| Compound | Space group | System | Functional | Remark | Result |
|---|---|---|---|---|---|
| SrPtAs | - | (11-20) film, about 11 Å thick (on the ordered crystal's own axes) | HISS+SOC | - | theoretical band gap 0.00 eV |
| Mg2Au4Sn | C2/m | Ga substituting for Au (next to 8 Au and 6 Mg), 1 in 24 | r²SCAN | doubtful: it includes the strain energy of another functional's geometry | substitution energy -0.28 eV |
| tetragonal SrAuAl6 | P4/mmm | - | HSE06 | - | density of states within about 0.4 eV of the Fermi level 0.202 states/eV per atom |
| Ba2PdAu3Zn4 | P-4m2 | neutral Au-on-Zn antisite (site 3 of 3), 30-atom cell | r²SCAN | - | density of states within about 0.4 eV of the Fermi level 0.425 states/eV per atom |
| hexagonal TiW2NbSe8 | P-6m2 | - | HSE06 | - | density of states within about 0.4 eV of the Fermi level 0.240 states/eV per atom |
| tetragonal ScIn2AlN4 | I-4 | (1 0 0) slab, 12.0 Å film | PBEsol | - | ionization potential 5.29 eV |
| trigonal Nb3Fe7CoAl | P3m1 | neutral Co on the Fe site (next to 6 Fe), 36-atom cell | HSE06 | not the ground state | density of states within about 0.4 eV of the Fermi level 0.431 states/eV per atom; spin polarisation near the Fermi level 24.72 %; net spin moment of the cell 54.42 μB; largest spin moment on one atom 3.075 μB |
| hexagonal Nb6CN5 | P-6m2 | P substituting for N (site 2 of 3), 1 in 20 | HSE06 | - | substitution energy 2.78 eV |
| HfSnGe2O8 | Cmmm | - | r2SCAN+rVV10 | - | theoretical band gap 2.61 eV |
| monoclinic ZrTi5C6 | C2/m | (0 1 0) slab, 4.6 Å film | PBEsol | - | work function 4.13 eV |
| monoclinic Y4CTe2 | C2/m | (0 0 1) slab, 14.6 Å film | r²SCAN | - | mean distance to the nearest neighbour 2.631 Å; distance between the film's outermost nuclei 12.16 Å; shortest distance between two atoms 2.326 Å |
| tetragonal yttrium disilicide | - | Pd substituting for Si, 1 in 20 | vdW-DF3-opt1 | - | density of states within about 0.4 eV of the Fermi level 0.422 states/eV per atom |
| K2LiAlH6 | Fm-3m | neutral K vacancy, 40-atom cell, from the pure elements | LDA | doubtful: it includes the strain energy of another functional's geometry | defect formation energy 3.40 eV |
| Y8C4Bi | C2/m | neutral C vacancy (site 2 of 2), 26-atom cell, from the pure elements | OFR2 | doubtful: it includes the strain energy of another functional's geometry | defect formation energy 1.60 eV |
| monoclinic Ga3PAs2 | C2 | (1 0 0) slab, 5.9 Å film | r²SCAN | - | electron affinity 4.80 eV |
| MgHgF2 | R-3m | - | HSE06 | - | density of states within about 0.4 eV of the Fermi level 0.059 states/eV per atom |